Calculated properties

orthorhombic PdO$_2$ (palladium dioxide) (space group Pnma, #62) was studied in r2SCAN, where its formation enthalpy equals -0.4 eV per atom.
Sc8Pt24B (space group P63mc) was studied in r2SCAN, where its bulk modulus equals 214 GPa.
triclinic SbPS$_4$ (antimony thiophosphate) (space group P$\bar{1}$, #2) was studied in r2SCAN+rVV10, where its shear modulus of elasticity equals 6 GPa and its E equals 15 GPa.
triclinic ordered Hf$_{0.25}$Zr$_{0.75}$O$_2$ (space group P1, #1) was studied in HSE06, where its calculated smallest valence-to-conduction band separation at the same k-point equals 5.74 eV and its calculated SOC-corrected band gap equals 5.53 eV.
monoclinic ZrPt$_5$Al(100) (space group C2/m, #12) was studied in r2SCAN, where its surface energy σ equals 2.0 J/m2.
Within r2SCAN, C40 VSi2 (space group P6222) is found to have a formation enthalpy of -0.5 eV per atom. As measured, VSi2 (P6222) has a formation enthalpy of -125.6 kJ/mol (hexagonal).
Within HSE06's gap, shifted by Allen-Heine-Cardona theory (r2SCAN) and a learned potential's expansion (of a structure that only it relaxed), monoclinic Ba$_3$PO$_2$N$_2$H (space group C2/c, #15) is found to have a band gap at 300 K using r2SCAN phonons of 3.06 eV.
Within r2SCAN, Pt2In2O7 (space group Fd-3m) is found to have a crystal density of 9.74 g/cm3, a formation energy with respect to competing phases of -113 meV per atom and a cohesive energy E$_c$ of 4.57 eV per atom.
cubic MoCoZn (space group F$\bar{4}$3m, #216) was studied in r2SCAN, where its largest site-resolved magnetic moment equals 0.81 μ_B, its magnetisation μ$_{0M}$ equals 0.00 T, its magnitude of the spin polarization at the Fermi level equals 0.00 % and its energy of the lowest non-ferromagnetic order relative to the ferromagnetic state equals -24.6 meV per magnetic atom.
Sr2ZnNiO5 (space group P-62m) was studied in r2SCAN+U, where its magnetic moment per atom equals 0.0 μB/atom.
Within r2SCAN+rVV10, cubic NaZn$_3$GaSe$_5$ (space group P2$_1$3, #198) is found to have a crystal density of 5.03 g/cm3, a formation energy with respect to competing phases of 42 meV per atom and a cohesive energy E$_c$ of 3.13 eV per atom.
orthorhombic BaZnAs$_2$ (space group Pnma, #62) was studied in r2SCAN+rVV10, where its magnetic moment per atom equals 0.0 μB/atom.
Within r2SCAN, NaNb3N4 (space group P-3m1) is found to have a formation enthalpy of -1.1 eV per atom.
Within r2SCAN, monoclinic RbCuPdSe$_5$ (space group P2$_1$/m, #11) is found to have a crystal density of 5.21 g/cm3, a formation energy with respect to competing phases of -15 meV per atom and a cohesive energy E$_c$ of 3.18 eV per atom.
Within r2SCAN+rVV10, orthorhombic RhBi$_3$ (space group Pnma, #62) is found to have a shear modulus of elasticity of 18 GPa and an E of 48 GPa.
Within r2SCAN, D022-TiGa$_3$ (space group I4/mmm, #139) is found to have a magnetic moment per atom of 0.0 μB/atom.
tetragonal Hf$_8$Ti$_{25}$Si$_{15}$ (space group I422, #97) was studied in r2SCAN, where its crystal density equals 6.43 g/cm3, its formation energy with respect to competing phases equals 86 meV per atom, its cohesive energy E$_c$ equals 5.58 eV per atom and its total density of states (TDOS) at E$_F$ equals 0.54 per eV per atom.
monoclinic Rb$_2$Zn$_2$O$_3$ (space group P2$_1$/m, #11) was studied in HSE06, where its formation enthalpy equals -1.3 eV per atom.
Within r2SCAN, tetragonal CsSrRu$_2$Rh$_2$Ge$_2$As$_2$(001) (space group P$\bar{4}$m2, #115) is found to have a surface energy σ of 0.3 J/m2.
Within r2SCAN+U, NiTa2O6 (space group Pbcn) is found to have a shear modulus of elasticity of 86 GPa and an E of 225 GPa.
tetragonal V$_6$ReFe(100) (space group I4/mmm, #139) was studied in r2SCAN, where its electron work function equals 4.7 eV.
tetragonal NdCdAsO (space group P4/nmm, #129) was studied in the study of doping limits (r2SCAN, against HSE06's band edges), where its p-type doping limit above the VBM equals -0.64 eV and its n-type Fermi-level pinning position below the conduction band edge equals 0.99 eV.
Within r2SCAN, trigonal Lu$_3$Hf$_{13}$AsTe$_{31}$ (space group P3m1, #156) is found to have a shear modulus of elasticity of 13 GPa and an E of 32 GPa.
triclinic MnSc$_{14}$HfO$_{24}$ (space group P$\bar{1}$, #2) was studied in HSE06, where its calculated VBM–CBM gap equals 3.9 eV.